Relaxed structures from a DFT study of CO adsorbed on fluorinated monoclinic ZrO2(001), with 7.5 bridging F per nm²

They can include metastable forms and reference structures, such as a clean host or a free molecule. Learned potentials proposed many of the starting structures, and made any amorphous part.

A slab (CF16O57Zr32), relaxed in r2SCAN+rVV10 with the first 28 atoms held:
106
Lattice="10.2553 0 0 0 10.4642 0 0 0 27" pbc="T T F"
F 4.083 1.177 5
F 9.21 1.177 5.001
F 4.082 6.41 5.001
F 9.21 6.41 5
O 4.286 3.775 5.25
O 9.414 3.775 5.249
O 4.287 9.007 5.25
O 9.413 9.007 5.25
F 1.43 0.992 5.605
F 6.557 0.99 5.606
F 1.429 6.222 5.605
F 6.558 6.223 5.606
Zr 3.063 4.962 6.159
Zr 8.192 4.962 6.159
Zr 3.063 10.194 6.159
Zr 8.191 10.194 6.16
Zr 0.015 2.413 6.381
Zr 5.142 2.413 6.381
Zr 0.015 7.645 6.381
Zr 5.143 7.645 6.382
O 1.687 3.578 6.772
O 6.816 3.578 6.772
O 1.687 8.81 6.772
O 6.815 8.811 6.773
O 3.662 1.249 7.48
O 8.789 1.249 7.48
O 3.662 6.481 7.479
O 8.79 6.48 7.48
O 4.071 3.919 7.796
O 9.2 3.919 7.795
O 4.07 9.152 7.799
O 9.2 9.151 7.797
O 0.893 1.598 8.278
O 6.019 1.6 8.279
O 0.892 6.831 8.277
O 6.021 6.831 8.277
Zr 2.493 2.801 8.704
Zr 7.621 2.8 8.702
Zr 2.491 8.034 8.706
Zr 7.621 8.033 8.704
Zr 4.766 0.229 9.135
Zr 9.897 0.228 9.136
Zr 4.765 5.461 9.133
Zr 9.893 5.461 9.133
O 1.286 4.243 9.496
O 6.412 4.24 9.496
O 1.288 9.474 9.502
O 6.416 9.478 9.492
O 3.197 1.334 10.09
O 8.327 1.334 10.088
O 3.197 6.567 10.088
O 8.325 6.566 10.086
O 3.653 3.883 10.39
O 8.779 3.885 10.387
O 3.655 9.117 10.398
O 8.784 9.115 10.39
O 0.436 0.971 10.99
O 5.561 0.97 10.99
O 0.437 6.208 10.984
O 5.561 6.203 10.983
Zr 2.09 4.991 11.342
Zr 7.214 4.989 11.342
Zr 7.216 10.218 11.342
Zr 2.095 10.225 11.356
Zr 4.352 2.419 11.778
Zr 9.478 2.42 11.771
Zr 4.355 7.654 11.776
Zr 9.49 7.657 11.775
O 0.835 3.611 12.182
O 5.967 3.607 12.19
O 0.851 8.838 12.192
O 5.983 8.82 12.171
O 2.771 1.308 12.698
O 7.887 1.301 12.693
O 2.768 6.539 12.694
O 7.905 6.533 12.689
O 3.196 3.978 12.985
O 8.327 3.973 12.986
O 3.209 9.218 13.01
O 8.334 9.206 12.989
O 5.131 1.673 13.728
O 10.25 1.675 13.712
O 0.019 6.901 13.723
O 5.151 6.878 13.71
Zr 1.692 2.805 14.08
Zr 6.833 2.801 14.083
Zr 1.713 8.036 14.095
Zr 6.84 8.02 14.076
Zr 8.899 0.269 14.329
Zr 3.777 5.497 14.327
Zr 8.908 5.5 14.326
Zr 3.769 0.284 14.373
F 0.311 4.261 14.847
F 5.434 9.443 14.793
F 0.308 9.493 14.84
F 5.435 4.248 14.85
O 2.468 1.431 15.239
O 2.554 6.677 15.249
O 7.683 6.676 15.247
O 7.668 1.446 15.25
F 2.786 4.022 15.469
F 7.905 4.032 15.469
F 2.778 9.262 15.497
F 7.893 9.269 15.472
O 4.884 0.839 16.674
C 5.462 1.047 17.622
